When a Sn atom (bonded to 4 Mo of the surface) of reacted SnCl4 (split into Sn (on Mo) and 4 × Cl (on Mo)) on bare Mo(110) (coverage 0.89 per nm²) is calculated with PBEsol ΔSCF on r2SCAN+rVV10 geometries (remark: not checked against measurements; other products may be lower), the core-level Sn 3d5/2 binding-energy shift (relative to Sn bonded to 4 Cl in gaseous SnCl4, after adding the adsorbate-free surface's work function) is -5.79 eV.